{"formula": "OH-terminated α-quartz SiO₂(0001) (geminal silanols, 9.7 OH/nm²)", "case": "etch step (*O)SiCl3 + HCl(g) + H2O(g) → *OH + H2O(g) + SiCl4(g) (HCl breaking the last Si-O back bond, with H2O as the proton's relay; once the site has reacted with 1 HCl), 1.44 nm² cell", "xc": "HSE06-D3(BJ)//r²SCAN+rVV10 with a ωB97M-V cluster correction", "remark": "r2SCAN+rVV10 missed its lab check on barriers; a higher saddle may lie on the way; a proton is already shared or passed in the adsorbed state", "activation barrier (from the adsorbed state) [eV]": 1.44}
{"formula": "alpha-Al₂O₃", "sg": "R-3c, no. 167", "case": "Hf_Al–Ge_Al, charge +1, spin 1/2, about C3 symmetry, nucleus: Al with 6 O at 1.83 to 1.98 Å, 3.4 Å from the atom with the most spin, mean of 3 alike", "xc": "hybrid DFT (HSE06)", "remark": "this charge is never the stable one; the isotropic part lacks core polarization", "isotropic ²⁷Al hyperfine coupling a [MHz]": 4.95, "axial ²⁷Al hyperfine coupling b (A∥ = a + 2b) [MHz]": 0.70}
{"formula": "single Ni adatom at a close-packed step of fcc Co(100)", "xc": "transition-state theory on RPBE", "remark": "the same calculation in r2SCAN+rVV10 missed its lab check on barriers", "rate per path of descending the step by a hop (25 °C) [s⁻¹]": 0.0074, "rate per path of descending the step by a hop (100 °C) [s⁻¹]": 6.4, "rate per path of descending the step by a hop (250 °C) [s⁻¹]": 14000, "rate per path of descending the step by a hop (400 °C) [s⁻¹]": 1e+06}
{"formula": "amorphous oxide of In and Ga in the atomic ratio 1:2", "case": "Ga atom (bonded to 4 O; 3.67 Å from the defect) at interstitial H (charge -1; as a hydroxyl; nearest metals Ga at 2.5 Å, Ga at 2.5 Å, Ga at 2.5 Å, Ga at 2.6 Å and In at 2.8 Å)", "xc": "LAK on r²SCAN geometries", "remark": "such values missed their lab check; a learned potential made the glass; metals trap two of the electrons, and in HSE06 such forms are almost never as stable as charge +1; includes a lasting rearrangement of the glass", "quadrupole coupling C_Q of ⁷¹Ga [MHz]": 14.6}
{"formula": "a Si dangling bond (backed by three O) near the interface of SiO2 on Si0.5Ge0.5(001) strained to Si", "case": "3.6 Å into the amorphous SiO2 from interface 2, total charge 0, reaction: Si-Cl + H2O → Si-OH + HCl", "xc": "hybrid DFT (HSE06)", "remark": "one path at one site in one model; not checked against measurements", "energy of the transition state relative to the neutral passivated site alone and H2O in the gas [eV]": 1.21, "energy of the final state relative to the neutral passivated site alone and H2O in the gas [eV]": -0.13}
{"formula": "InGaZnO₄ in a low-density amorphous state at 5.53 g/cm³", "case": "O atom (neighbours Ga at 1.81 Å (which has 4 O), Ga at 1.83 Å (4 O), In at 2.18 Å (6 O)), defect-free, quenched sample 5, 1 eV broadening, energy scale calibrated to ZnO's measured peak", "xc": "r²SCAN with half a core hole", "remark": "not checked against measurements; a learned potential made the glass", "peak cross-section of the O K-edge absorption (1st of 3 peaks) [Mb]": 0.75, "peak cross-section of the O K-edge absorption (2nd of 3 peaks) [Mb]": 1.16, "peak cross-section of the O K-edge absorption (3rd of 3 peaks) [Mb]": 0.45}
{"formula": "reactant complex of the gas-phase protolysis Ni(Me-amd)2 + N2H4 → Ni(Me-amd)(NH2NH) + HMe-amd", "case": "singlet; HMe-amd: N,N'-dimethylacetamidine, Me-amd: N,N'-dimethylacetamidinate", "xc": "r²SCAN-D4//ωB97X-D3(BJ)", "remark": "not checked against measurements", "enthalpy at 298 K relative to the separated reactants [kJ/mol]": -43.7}
{"formula": "a Ga dangling bond (backed by three N) near the interface of SiO2 on the polar faces of GaN", "case": "0.7 Å into the GaN from interface 1, the Ga face, (0001), of GaN against SiO2, total charge 0, reaction: among the atoms of Ga-H + HF, a step that breaks Ga-H and F-H and forms Ga-F, Ga-H and H-H", "xc": "hybrid DFT (HSE06)", "remark": "one path at one site in one model; an end point may not be fully relaxed; the path dips below its start; not checked against measurements", "energy of the initial state relative to the neutral passivated site alone and HF in the gas [eV]": -0.53}
{"formula": "a shorted capacitor of polar (Pca21) HfO2 (001) between Ti-ended TiN(111) electrodes", "case": "8 cation planes thick, rock-salt TiN strained to fit the film, abrupt single-domain model, polarization counted from cubic fluorite, polarized from bottom to top, with one O moved from the film's outermost layer into the electrode at the bottom interface, one per 79 Å², neutral cell, planes counted from the interface that the polarization points away from", "xc": "r²SCAN+rVV10", "remark": "not checked against measurements; an electrode reconstructed; the defect may be spread over several sites", "defect-induced band shift relative to the Fermi level in cation plane 1 [eV]": 0.13, "defect-induced band shift relative to the Fermi level in cation plane 2 [eV]": 0.09, "defect-induced band shift relative to the Fermi level in cation plane 3 [eV]": 0.09, "defect-induced band shift relative to the Fermi level in cation plane 4 [eV]": 0.07, "defect-induced band shift relative to the Fermi level in cation plane 5 [eV]": 0.05, "defect-induced band shift relative to the Fermi level in cation plane 6 [eV]": 0.04}
{"formula": "gaseous Hf(OiPr)2", "case": "name: diisopropoxohafnium", "xc": "G0W0@ωB97X-D3(BJ)//ωB97X-D3(BJ)", "remark": "not checked against measurements", "binding energy of occupied level 13 (counted from the highest, with levels of like energy grouped) [eV]": 16.6, "binding energy of occupied level 14 (counted from the highest, with levels of like energy grouped) [eV]": 19.2, "binding energy of occupied level 15 (counted from the highest, with levels of like energy grouped) [eV]": 19.5, "binding energy of occupied level 16 (counted from the highest, with levels of like energy grouped) [eV]": 22.6, "binding energy of occupied level 17 (counted from the highest, with levels of like energy grouped) [eV]": 24.4, "binding energy of occupied level 18 (counted from the highest, with levels of like energy grouped) [eV]": 30.0}
{"formula": "monoclinic HfO₂", "sg": "P2₁/c, no. 14", "case": "Sc_Hf–C_O, in its lowest form at each charge", "xc": "hybrid DFT (HSE06)", "remark": "not checked against measurements", "lowest principal value of the elastic dipole (positive if it expands the crystal) (charge +3, Fermi level at the valence band top) [eV]": 1.6, "middle principal value of the elastic dipole (positive if it expands the crystal) (charge +3, Fermi level at the valence band top) [eV]": 10.1, "highest principal value of the elastic dipole (positive if it expands the crystal) (charge +3, Fermi level at the valence band top) [eV]": 11.2}
{"formula": "GaAlAs2 (P-4m2) with Si on 3.12% of the Al sites (3.4×10²⁰ cm⁻³)", "case": "ordered alloy, periodic array of neutral dopants, at the undoped r2SCAN lattice, no spin-orbit coupling", "xc": "DFT (r2SCAN)", "remark": "the same calculation in HSE06 missed its lab check", "calculated change in the band gap (undoped host with as many electrons in jellium) [eV]": -0.002}
{"formula": "clean Ge(001)-(2×1)", "case": "reaction Si3H8(g) → Si3H7* + H* (dissociative adsorption) at neighbouring atoms of two dimers in one row (bare Ge and bare Ge), 2.56 nm² cell", "xc": "transition-state theory on r²SCAN+rVV10", "remark": "this method missed its lab check on barriers", "log10 of the rate of crossing the barrier in s⁻¹ (from the gas at 1 Torr, per free site, 300 °C)": 1.5, "log10 of the rate of crossing the barrier in s⁻¹ (from the gas at 1 Torr, per free site, 400 °C)": 1.3, "log10 of the rate of crossing the barrier in s⁻¹ (from the gas at 1 Torr, per free site, 500 °C)": 1.1, "log10 of the rate constant of crossing the barrier in s⁻¹ (from the adsorbed state, 300 °C)": 8.3, "log10 of the rate constant of crossing the barrier in s⁻¹ (from the adsorbed state, 400 °C)": 9.0, "log10 of the rate constant of crossing the barrier in s⁻¹ (from the adsorbed state, 500 °C)": 9.5}
{"formula": "silicon impurity in the Σ = 5 (001) twist grain boundary of bcc tungsten", "case": "substituting for W, 1.99 solute atoms per nm²", "xc": "r²SCAN + Landauer transport", "remark": "this method missed its lab check on pure metals' clean boundaries; may not be converged", "specific resistance added to the clean boundary's [fΩ m²]": -0.36, "specific resistance [fΩ m²]": 1.65, "mean electron reflection probability [%]": 59.4, "Landauer conductance per area [×10¹⁵ S/m²]": 0.3589}
{"formula": "3C-SiC", "sg": "F-43m", "case": "interstitial Co, charge -1, no free-carrier scattering, 1e20 defects/cm³", "xc": "r²SCAN + T-matrix and Boltzmann transport", "remark": "this method missed its lab check on dopants that give free carriers; the defect's scattering is probably a little low; may not be converged in the phonon mesh", "lattice thermal conductivity at 200 K [W/(m K)]": 327, "lattice thermal conductivity at 400 K [W/(m K)]": 182, "lattice thermal conductivity at 600 K [W/(m K)]": 129}
{"formula": "oxidation of the Si-Si bond of cluster-model silicon, SiH₃-SiH₃, by the HO₂⁻ ion in water", "case": "1 further explicit water, etchant at 1 mol/L, multistep oxidation", "xc": "PBE0-D3(BJ)/SMD//B3LYP-D4", "remark": "this method missed its lab check; the change with temperature is unreliable; with so few waters the barrier may be far off", "log10 of the Eyring rate per bond in s⁻¹ (80 °C, 1 mol/L of etchant)": 7.3}
{"formula": "O-deficient orthorhombic Pca2_1 ZrO₂ with uncompensated vacancies on 3.12% of the O sites", "case": "(001) film at 0% biaxial strain, Zr32O62 cell, uniform polarization reversal through the tetragonal structure", "xc": "r²SCAN+rVV10", "remark": "this method missed its lab check; real films switch at far lower fields", "intrinsic coercive field from the path's steepest slope (forward) [MV/cm]": 11.0, "intrinsic coercive field from the path's steepest slope (backward) [MV/cm]": 11.1}
{"formula": "h-BN", "sg": "P6₃/mmc, no. 194", "case": "Be_B–Al_B, at the measured lattice, charge +1, spin 1, about C1 symmetry, nucleus: Al with 4 N at 1.77 to 2.01 Å, part of the defect, 1.79 Å from the atom with the most spin", "xc": "DD-PBE0 on HSE06 geometries", "remark": "the isotropic part lacks core polarization", "isotropic ²⁷Al hyperfine coupling a [MHz]": -23.6, "axial ²⁷Al hyperfine coupling b (A∥ = a + 2b) [MHz]": 1.96}
{"formula": "monoclinic ZrO₂", "sg": "P2₁/c, no. 14", "case": "vacant O lattice site, threefold O site, neutral, 1e20 defects/cm³, averaged over directions", "xc": "HSE06 (partly with r²SCAN force constants) + T-matrix and Boltzmann transport", "remark": "the same calculation in r2SCAN missed its lab check; the change in the bonds probably reaches beyond the atoms calculated; the host's anharmonic force constants fit less well than usual; a lower structure may have been missed; this charge state may not be the stable one", "reduction of the lattice thermal conductivity at 300 K [%]": 9.9, "added thermal resistivity at 300 K [m K/kW]": 10}
{"formula": "Pd₂Si", "sg": "P-62m, no. 189", "case": "Fe2P-type structure, in shear on (11-20) along [0001], other stresses relaxed", "xc": "DFT (PBEsol)", "remark": "not checked against measurements", "engineering shear strain at the peak stress [%]": 15.8}
{"formula": "a-Al₂O₃ on monolayer MoS₂", "case": "S on O's site (charge +2; 0.6 Å into the amorphous Al2O3 from the interface; nearest its centre are S at 0.0 Å, S at 2.0 Å and Al at 2.4 Å) in a stack", "xc": "PBEsol on HSE06+D3(BJ) geometries", "remark": "atoms' shifts narrowly missed their lab check; one small model of the interface; includes a wider rearrangement of the stack; atoms move off their sites", "initial-state O 1s binding-energy shift caused by the defect (one atom 3.6 Å from the defect's centre) [eV]": 0.87, "initial-state S 2p binding-energy shift caused by the defect (one atom 3.7 Å from the defect's centre) [eV]": 0.50, "initial-state O 1s binding-energy shift caused by the defect (one atom 3.7 Å from the defect's centre) [eV]": 1.17}
{"formula": "reaction Al(hfac)* → Al* + hfac* on Al/Cu-terminated θ-CuAl2(101)", "case": "hfac: hexafluoroacetylacetonate", "xc": "harmonic transition-state theory on rev-vdW-DF2", "remark": "this method missed its lab check on barriers; the surface itself rearranges; a much lower path may exist", "log10 of the backward rate constant in s⁻¹ (300 °C, per site at unit coverages)": 6.8}
{"formula": "V_O defect in amorphous In-Ga oxide, In/Ga = 2/1", "case": "180-atom sample no. 7, Fermi level at the conduction band minimum, against ½O2", "xc": "DD-PBE0", "remark": "a learned potential made the glass; not checked against measurements; corrected for the glass's own relaxation", "formation energy at the most stable site (charge +2) [eV]": 1.99}
{"formula": "amorphous In-Ga-Zn oxide (In:Ga:Zn = 4:2:3)", "case": "O atom (of a hydroxyl; neighbours Zn at 1.98 Å (which has 4 O), In at 2.17 Å (5 O), In at 2.58 Å (5 O); H at 0.982 Å; 0.98 Å from the defect) at interstitial H (charge +1; as a hydroxyl; nearest metals Zn at 2.5 Å, In at 2.6 Å, In at 2.9 Å, In at 3.1 Å and Ga at 3.2 Å), 1 eV broadening, energy scale calibrated to ZnO's measured peak", "xc": "r²SCAN with half a core hole", "remark": "such values missed their lab check; a learned potential made the glass", "onset of the O K-edge absorption (where the cross-section reaches 0.25 Mb) [eV]": 533.29, "centroid of the O K-edge absorption (over 528 to 548 eV) [eV]": 539.88, "peak energy of the O K-edge absorption (the only peak) [eV]": 539.1}